Simulation summary

| compound | space group | system | theory | remark | result |
|---|---|---|---|---|---|
| PdSi₃P₄ | I4̄2m, #121 | - | DFT-PBEsol | - | computed width of the largest electronic gap close to EF 0.275 eV; computed energy gap between occupied and unoccupied states 0.275 eV |
| KBaVF6 | P3m1 | neutral K interstitial, 27-atom cell | DFT-PBEsol | - | net magnetic moment of the simulation cell (spin only) 7 Bohr magnetons; maximum site-projected spin moment 1.910 Bohr magnetons |
| SrLuCuSe3 | Cmcm | S substituting for Se (5-fold site), 1 in 18 | DFT-HSE06 | - | substitution energy -0.2 eV |
| CuPdHf | P4/mmm, #123 | (110)-oriented surface, d_slab = 7.1 Å | DFT-HSE06 | doubtful: it includes the strain energy of another functional's geometry | surface energy γ 1.7 J m⁻² |
| GeSi₅C₅Sn | Pm, #6 | - | DFT-r2SCAN | - | DOS within ~0.4 eV of EF 0.072 states/eV per atom |
| Fe₂ScBa₃O₉ | P3̄m1, #164 | neutral Sc on the Ba site (site 2 of 2), 30-atom cell, μi = μi(pure element) | DFT-r2SCAN | - | formation enthalpy -1.7 eV |
| CuC4N2H4Cl2 | C2/m | - | r²SCAN+D3(BJ)-ATM | doubtful | me* 3.06 m0 |
| Al₆GaYN₈ | P4̄2m, #111 | Ba dopant on an Y site, 1-in-4 replacement | DFT-r2SCAN | - | computed width of the largest electronic gap close to EF 2.342 eV; computed energy gap between occupied and unoccupied states 0.162 eV |